Calculated properties

Q: What does DFT-PBEsol give for trigonal Sc2InAl3N6 (P-3m1)?
A: The V/N is 10.0 Å^3/atom.

Q: What does PET-OMAD-S (machine-learned potential) give for cubic Ti6Ga2O (Fm-3m)?
A: The V/N is 14.4 Å^3/atom.

Task: estimate the DFT-r2SCAN result for Mg4ZnSSeTe3 (Cm).
Answer: V/N 28.8 Å^3/atom

Q: What does r2SCAN+D3(BJ) give for K2ThCu2S4 (C2/m) (at 4.5 GPa)?
A: The V/N is 20.8 Å^3/atom.